{"formula": "rhombohedral MgSiP2", "sg": "R-3m", "xc": "PBE", "total density of states (TDOS) at EF [states/eV per atom]": 0.413, "mean carrier speed at the Fermi energy [10⁵ m/s]": 8.307}
{"formula": "tetragonal CdGeS2", "sg": "I4/mcm", "case": "+1.2% biaxial strain in the (001) plane", "xc": "PBE", "total density of states (TDOS) at EF [states/eV per atom]": 0.362}
{"formula": "TiMoAl6", "sg": "P4/mmm", "xc": "PBEsol", "total density of states (TDOS) at EF [states/eV per atom]": 0.345}
{"formula": "hexagonal SnGe (tin germanide)", "sg": "P6_3/mmc", "case": "at 4.5 GPa", "xc": "r2SCAN", "remark": "doubtful", "total density of states (TDOS) at EF [states/eV per atom]": 0.509}
{"formula": "monoclinic Pt5NiGe2Si2", "sg": "Cm", "xc": "PBE", "total density of states (TDOS) at EF [states/eV per atom]": 0.388}
{"formula": "hexagonal SnMoSe4 (tin molybdenum selenide)", "sg": "P-6m2", "case": "at 6 GPa", "xc": "vdW-DF", "total density of states (TDOS) at EF [states/eV per atom]": 0.325}
{"formula": "WMn", "sg": "Cmmm", "case": "+3.38% shear strain between [100] and [001]", "xc": "PBE", "total density of states (TDOS) at EF [states/eV per atom]": 0.841, "mean carrier speed at the Fermi energy [10⁵ m/s]": 4.474, "DOS spin polarization near EF [%]": 37.45, "highest spin magnetic moment among all atomic sites [μB]": 1.563, "strain energy per atom [meV/atom]": 6.105, "shear stress [GPa]": 4.125}
{"formula": "hcp Al", "sg": "P6_3/mmc", "xc": "PBEsol", "total density of states (TDOS) at EF [states/eV per atom]": 0.418, "E − E_fcc [meV/atom]": 34.45}
{"formula": "cubic HfFeSe (hafnium iron selenide)", "sg": "F-43m", "case": "+1.2% uniaxial strain along [111]", "xc": "LDA", "total density of states (TDOS) at EF [states/eV per atom]": 0.113}
{"formula": "cubic W", "sg": "Im-3m", "xc": "RPBE", "total density of states (TDOS) at EF [states/eV per atom]": 0.406}
{"formula": "tetragonal PbFeO2 (lead iron oxide)", "sg": "P4/mmm", "xc": "r2SCAN", "total density of states (TDOS) at EF [states/eV per atom]": 1.079, "mean carrier speed at the Fermi energy [10⁵ m/s]": 1.347, "DOS spin polarization near EF [%]": -91.73, "highest spin magnetic moment among all atomic sites [μB]": 3.448}
{"formula": "orthorhombic HfZrN (hafnium zirconium nitride)", "sg": "Pmn2_1", "xc": "r2SCAN", "total density of states (TDOS) at EF [states/eV per atom]": 0.428}
{"formula": "rhombohedral Co-Ga-Al compound Co5Ga3Al2", "sg": "R-3m", "xc": "r2SCAN", "total density of states (TDOS) at EF [states/eV per atom]": 0.457}
{"formula": "SrZrFe4", "sg": "F-43m", "xc": "PBE", "remark": "doubtful", "total density of states (TDOS) at EF [states/eV per atom]": 1.219, "DOS spin polarization near EF [%]": -70.07}
{"formula": "rocksalt GaTe", "sg": "Fm-3m", "xc": "r2SCAN+D3(BJ)", "total density of states (TDOS) at EF [states/eV per atom]": 0.363, "mean carrier speed at the Fermi energy [10⁵ m/s]": 12.39}
{"formula": "cubic TiSi2 (titanium silicide)", "sg": "Fm-3m", "xc": "optB88-vdW", "total density of states (TDOS) at EF [states/eV per atom]": 1.298, "mean carrier speed at the Fermi energy [10⁵ m/s]": 3.295}